DFT results

- rhombohedral LaNi<sub>4</sub>ZnGa<sub>2</sub> [R-3m]: DFT (r2SCAN) Drude plasma energy ħΩ_p 4.56 eV, v<sub>F</sub>,rms 4.79 ×10⁵ m/s, λ × ρ<sub>0</sub> 12.3 ×10⁻¹⁶ Ω m², minimum plasma frequency 3.82 eV, plasma frequency along the direction where it is highest 4.89 eV, resistivity–mean free path product along the best axis 11.1 ×10⁻¹⁶ Ω m²
- rhombohedral Ta<sub>6</sub>MnAl<sub>6</sub> [R-3m]: DFT (r2SCAN) Drude plasma energy ħΩ_p 2.21 eV, v<sub>F</sub>,rms 2.92 ×10⁵ m/s, λ × ρ<sub>0</sub> 31.5 ×10⁻¹⁶ Ω m², minimum plasma frequency 1.77 eV, plasma frequency along the direction where it is highest 2.40 eV, resistivity–mean free path product along the best axis 26.9 ×10⁻¹⁶ Ω m²
- trigonal LiLaZn<sub>2</sub>Ge<sub>2</sub> [P-3m1]: DFT (r2SCAN) Drude plasma energy ħΩ_p 2.48 eV, v<sub>F</sub>,rms 6.81 ×10⁵ m/s, λ × ρ<sub>0</sub> 56.5 ×10⁻¹⁶ Ω m², minimum plasma frequency 2.15 eV, plasma frequency along the direction where it is highest 3.03 eV, resistivity–mean free path product along the best axis 39.1 ×10⁻¹⁶ Ω m²
- Ag2FeF6 [P42/mnm]: r²SCAN+U Drude plasma energy ħΩ_p 1.23 eV, v<sub>F</sub>,rms 1.34 ×10⁵ m/s, λ × ρ<sub>0</sub> 46.9 ×10⁻¹⁶ Ω m², minimum plasma frequency 0.55 eV, plasma frequency along the direction where it is highest 1.46 eV, resistivity–mean free path product along the best axis 33.5 ×10⁻¹⁶ Ω m²